First-principles data

Calculations on Pd_Ag (8-fold site) in SrAg₄Zn intermetallic in P6̄m2, No. 187 (1 in 24) with r2SCAN yield a density of states N(E) averaged over approximately E_F ± 0.4 eV of 0.389 states/eV per atom.
With optB88-vdW, we obtain for Fe₆GeSi in P4/mmm, No. 123 a density of states N(E) averaged over approximately E_F ± 0.4 eV of 0.952 states/eV per atom, a near-E_F spin polarization of -49.26 % and a highest spin magnetic moment among all atomic sites of 2.082 μB.
With HSE12s, we obtain for Sc_Hf in Hf₂Mn₃Ga intermetallic in R3̄m, No. 166 (1 in 8) a density of states N(E) averaged over approximately E_F ± 0.4 eV of 0.515 states/eV per atom.
With HSE03, we obtain for neutral Au_Cu in Au₄Cu intermetallic in C2/m, No. 12 (30-atom cell) a density of states N(E) averaged over approximately E_F ± 0.4 eV of 0.240 states/eV per atom.
With HSE06, we obtain for Hg_Ga (site 1 of 3) in Sr₂Au₃CuGa₄ intermetallic in C222, No. 21 (1 in 12) a density of states N(E) averaged over approximately E_F ± 0.4 eV of 0.364 states/eV per atom.
With PBEsol, we obtain for Ti₂V₂W₃ intermetallic in R3̄m, No. 166 a density of states N(E) averaged over approximately E_F ± 0.4 eV of 1.306 states/eV per atom.
Calculations on a neutral Ni-on-Mg antisite in MgRuNiGa in F-43m (32-atom cell) with r2SCAN yield a density of states N(E) averaged over approximately E_F ± 0.4 eV of 0.456 states/eV per atom.
With HISS, we obtain for Mo_Ti (6-fold site) in NiTi₃Ge₂Si₂ in Pm, No. 6 (1 in 12) a density of states N(E) averaged over approximately E_F ± 0.4 eV of 0.352 states/eV per atom.